Compound & Symmetry & System & Functional & Remark & Result \\
\hline
Sn2S3Se & Fmm2 & at 12 GPa & optB86b-vdW & - & electronic density of states near the Fermi level (within about 0.2 eV) 0.421 states/eV per atom \\
PuSn$_3$ & Pm$\bar{3}$m & - & r²SCAN & not the ground state & electronic density of states near the Fermi level (within about 0.2 eV) 0.958 states/eV per atom; average Fermi velocity 3.406 10⁵ m/s; spin polarisation near the Fermi level 54.24 %; highest spin moment of any atom 5.275 μB \\
Ta7Ni & I4/mmm & - & vdW-DF2 & - & electronic density of states near the Fermi level (within about 0.2 eV) 0.837 states/eV per atom \\
Y2AsTe & R-3m & - & r2SCAN+SOC & doubtful & electronic density of states near the Fermi level (within about 0.2 eV) 0.373 states/eV per atom; average Fermi velocity 6.128 10⁵ m/s \\
AlRhH$_6$ & R$\bar{3}$m & - & MS0 & - & electronic density of states near the Fermi level (within about 0.2 eV) 0.112 states/eV per atom \\
Ti$_3$HfCN$_3$ & P4/mmm & - & rev-vdW-DF2 & - & electronic density of states near the Fermi level (within about 0.2 eV) 0.386 states/eV per atom \\
ZrHfSiGe & Pmmm & using the ZrTiSiGe cell parameters & r²SCAN & - & electronic density of states near the Fermi level (within about 0.2 eV) 0.377 states/eV per atom; average Fermi velocity 4.851 10⁵ m/s \\
CrGeO3 & Pmma & no spin & DFT-LDA & - & electronic density of states near the Fermi level (within about 0.2 eV) 0.435 states/eV per atom; total energy with respect to the ferromagnetically initialized calculation -510.6 meV per Cr atom \\
La4RhAg3 & Pmm2 & - & HSE & - & electronic density of states near the Fermi level (within about 0.2 eV) 0.640 states/eV per atom \\
InSbSe$_4$ & C2/m & - & rVV10 & - & electronic density of states near the Fermi level (within about 0.2 eV) 0.469 states/eV per atom \\
AgSnSb & P3m1 & biaxially strained by +1% in the (0001) plane, cell otherwise fixed & HSE12s & - & electronic density of states near the Fermi level (within about 0.2 eV) 0.363 states/eV per atom; average Fermi velocity 8.775 10⁵ m/s \\
Pb$_2$HgSeTe$_2$ & Imm2 & - & LDA (VWN) & - & electronic density of states near the Fermi level (within about 0.2 eV) 0.353 states/eV per atom \\
DyIBr & P21/m & - & r2SCAN+D3(BJ) & - & electronic density of states near the Fermi level (within about 0.2 eV) 1.522 states/eV per atom; spin polarisation near the Fermi level -71.87 %; highest spin moment of any atom 4.140 μB \\
Cu3Au-type PtNi$_3$ & - & [110], [001] shear strain component = +1.2% & WC & - & electronic density of states near the Fermi level (within about 0.2 eV) 1.655 states/eV per atom; average Fermi velocity 2.511 10⁵ m/s; spin polarisation near the Fermi level -59.79 %; highest spin moment of any atom 0.670 μB; strain energy per atom 0.745 meV/atom; shearing stress (τ) 1.677 GPa \\
dilithium peroxide & P6$_3$/mmc & starting prototype: wurtzite & DFT-LDA & - & electronic density of states near the Fermi level (within about 0.2 eV) 1.143 states/eV per atom; total energy with respect to the P63/mmc structure 583.1 meV/atom \\
NdS3 & Cmcm & at 1 GPa & rev-vdW-DF2 & - & electronic density of states near the Fermi level (within about 0.2 eV) 0.685 states/eV per atom; spin polarisation near the Fermi level 74.40 %; highest spin moment of any atom 2.802 μB \\